Q: What does r2SCAN+U give for potassium dititanate (K2Ti2O5) (space group C2/c)?
A: The enthalpy of formation is -2.86 eV/atom.